[r2SCAN meta-GGA] Ag2MgGeS4 (Pmn21): electronic dielectric constant = 5.60, lattice contribution to the permittivity ε_latt = 2.36, optical index n = 2.37, birefringence δ = 0.114, sub-bandgap reflectance = 0.165, electronic polarizability α_e = 25.8 Å³ per formula unit